Formula & Symmetry & Case & Theory & Remark & Result \\
\hline
Ca$_{2}$YGaTe$_{5}$(010) & Cmc2$_{1}$, no. 36 & top layer Te, then Te & r2SCAN+rVV10 & - & change in distance of the outermost Te atoms from the slab midplane on relaxation -0.17 Å \\
ScPdGa2 & Cmcm & (010) surface, ending in Pd over 2 Ga & DFT (r2SCAN) & - & change in distance of the outermost Pd atoms from the slab midplane on relaxation -0.25 Å \\
BaNi(SO$_{4}$)$_{2}$(100) & C2/m, no. 12 & top layer O, then O and S & r2SCAN+U & - & change in distance of the outermost O atoms from the slab midplane on relaxation 0.13 Å \\
C$_{16}$H$_{36}$Ag$_{2}$N$_{4}$O$_{5}$(001) & C2, no. 5 & top layer H, then H, CH, CH (out of CH$_{2}$) and H & r2SCAN+rVV10 & - & change in distance of the outermost H atoms from the slab midplane on relaxation -0.01 Å \\
Mg$_{4}$(CN$_{2}$)N$_{2}$(001) & Pnma, no. 62 & top layer Mg, then N & DFT (r2SCAN) & - & change in distance of the outermost Mg atoms from the slab midplane on relaxation -0.12 Å \\
YSc$_{3}$O(001) & P2$_{1}$/c, no. 14 & top layer 0.5 Y (out of YSc), then Y$_{0.5}$Sc (out of YSc), Sc$_{2}$O, Sc$_{2}$O, YSc, YSc and Sc$_{2}$O & DFT (r2SCAN) & - & change in distance of the outermost Y atoms from the slab midplane on relaxation -0.11 Å \\
SrV$_{4}$O$_{10}$(001) & P-1, no. 2 & top layer O, then 2 O, 2 O, O and 4 V & r2SCAN+U & - & change in distance of the outermost O atoms from the slab midplane on relaxation 0.00 Å \\
YCr2Si2 & I4/mmm & (001) surface, ending in half a plane of Y over Si & DFT (r2SCAN) & - & change in distance of the outermost Y atoms from the slab midplane on relaxation -0.26 Å \\
Co$_{2}$Al$_{2}$Si(01-11) & P-3m1, no. 164 & top layer Al, then Co & DFT (r2SCAN) & - & change in distance of the outermost Al atoms from the slab midplane on relaxation -0.11 Å \\
La$_{2}$Au$_{5}$Al$_{8}$Si$_{2}$(170) & Cmmm, no. 65 & top layer AlSi, then Al & DFT (r2SCAN) & - & change in distance of the outermost Al atoms from the slab midplane on relaxation -0.27 Å; change in distance of the outermost Si atoms from the slab midplane on relaxation -0.26 Å \\
RbNaO & P4/nmm & (001) surface, ending in Rb over O & DFT (r2SCAN) & The ionisation energy lies outside the usual range, so it may be wrong & change in distance of the outermost Rb atoms from the slab midplane on relaxation 0.05 Å \\
FeB & Cmcm & (111) surface, ending in B over Fe & DFT (r2SCAN) & - & change in distance of the outermost B atoms from the slab midplane on relaxation -0.02 Å \\
C3H6MnN4O4 & Pca21 & (110) surface, ending in H over H3O & r2SCAN+rVV10 & - & change in distance of the outermost H atoms from the slab midplane on relaxation -0.15 Å \\
sodalite-type Mg$_{4}$P$_{6}$N$_{12}$S(100) & - & top layer a half-occupied layer of P, then 2 Mg & DFT (r2SCAN) & - & change in distance of the outermost P atoms from the slab midplane on relaxation 0.14 Å \\
cesium fluorosulfate(001) & P2$_{1}$/c, no. 14 & top layer OF, then 2 O & DFT (r2SCAN) & - & change in distance of the outermost O atoms from the slab midplane on relaxation -0.21 Å; change in distance of the outermost F atoms from the slab midplane on relaxation -0.08 Å \\
C$_{10}$H$_{10}$Cl$_{4}$MnN$_{2}$(110) & C2/c, no. 15 & top layer HCl, then Mn & r2SCAN+rVV10 & - & change in distance of the outermost H atoms from the slab midplane on relaxation 0.09 Å; change in distance of the outermost Cl atoms from the slab midplane on relaxation -0.03 Å \\